| compound | space group | case | method | remark | result |
|---|---|---|---|---|---|
| SrGe4Se5 | Immm, orthorhombic | - | r2SCAN | - | harmonic average of the effective mass of holes over crystal directions 0.122 mₑ |
| Ba6Bi3IBr2 | C2/m, monoclinic | - | TASK | - | harmonic average of the effective mass of holes over crystal directions 0.861 mₑ |
| ordered AgIn0.5Ga0.5O2 | R-3m, rhombohedral | (1+1) SL | PBEsol | doubtful | harmonic average of the effective mass of holes over crystal directions 0.695 mₑ |
| Ba2CaCdC4O12 | Pm | - | r2SCAN+D4 | doubtful | harmonic average of the effective mass of holes over crystal directions 2.622 mₑ |
| K2AcScSe4 | P2/m, monoclinic | - | r2SCAN | - | harmonic average of the effective mass of holes over crystal directions 0.529 mₑ |
| ordered In0.25Ga0.5Al0.25P0.75Sb0.25 | Cm, monoclinic | - | r2SCAN | - | harmonic average of the effective mass of holes over crystal directions 0.241 mₑ; largest normal-mode wavenumber at the simulation cell's Brillouin-zone center 391.7 cm⁻¹; excess enthalpy over a mechanical mixture of R3m In3AlP3Sb and R3m Ga3AlP3Sb 14.86 meV per atom |
| Sr2ZrPbO6 | R3, rhombohedral | - | WC | doubtful | harmonic average of the effective mass of holes over crystal directions 1.837 mₑ |
| ordered AlP0.8Sb0.2 | I-4, tetragonal | - | PBEsol | - | harmonic average of the effective mass of holes over crystal directions 0.328 mₑ; arithmetic mean of the Voigt and Reuss shear moduli 41.58 GPa; E_Hill 106.0 GPa; C11 125.3 GPa; C12 50.48 GPa |
| AcLaTl2Se2S2 | P2/m, monoclinic | - | HSE12s | - | harmonic average of the effective mass of holes over crystal directions 0.324 mₑ; arithmetic mean of the Voigt and Reuss shear moduli 20.62 GPa; E_Hill 52.40 GPa; largest normal-mode wavenumber at the simulation cell's Brillouin-zone center 228.6 cm⁻¹; excess enthalpy over a mechanical mixture of P2/m AcLaTl2Se4 and P2/m AcLaTl2S4 3.371 meV per atom; ν_VRH 0.270 |
| AsSeF | P21/m, monoclinic | - | r2SCAN+D3(BJ) | - | harmonic average of the effective mass of holes over crystal directions 0.582 mₑ |
| CsLiMgTe2 | I-4m2, tetragonal | - | r2SCAN | - | harmonic average of the effective mass of holes over crystal directions 1.054 mₑ |
| tricalcium silicate | P-43m, cubic | - | TASK | doubtful | harmonic average of the effective mass of holes over crystal directions 2.411 mₑ |